Calculated properties

We ran DFT-PBEsol on monoclinic Cs2KRbS6 (cesium potassium rubidium sulfide) (space group Cm, no. 8) and found that its min. optical phonon freq. at Γ (imag. as negative) is 39.98 cm^-1, its average electronic part of the relative permittivity is 4.135 and its long-wavelength refractive index n_∞ averaged over polarisation directions is 2.034. We ran PET-OMat-S (machine-learned potential) on orthorhombic Ta-V-Pt-Ni compound TaVPt4Ni2 (space group C222, no. 21) and found that its min. optical phonon freq. at Γ (imag. as negative) is 71.59 cm^-1. When orthorhombic CuMgSe2 (copper magnesium selenide) (space group Cmc2_1, no. 36) is calculated with PET-OMat-S (machine-learned potential), the min. optical phonon freq. at Γ (imag. as negative) is 43.24 cm^-1. We ran SevenNet-0 (machine-learned potential) on cubic Hf4GaO8 (hafnium gallium oxide) (space group F-43m, no. 216) and found that its min. optical phonon freq. at Γ (imag. as negative) is -92.38 cm^-1.